{"formula": "RbCl", "sg": "P63/mmc", "xc": "DFT (LDA)", "energy relative to the rocksalt structure [meV/atom]": 20.64}
{"formula": "zinc blende strontium oxide", "sg": "F-43m, #216", "xc": "DFT (r2SCAN)", "energy relative to the rocksalt structure [meV/atom]": 210.5}
{"formula": "SrTe", "sg": "P63/mmc", "xc": "hybrid DFT (HSE06)", "remark": "doubtful: it includes the strain energy of another functional's geometry", "energy relative to the rocksalt structure [meV/atom]": 59.84}
{"formula": "NiAs-type BaO", "sg": "P63/mmc", "case": "started as P63/mmc", "xc": "PBEsol+D3(BJ)", "energy relative to the rocksalt structure [meV/atom]": -1.97}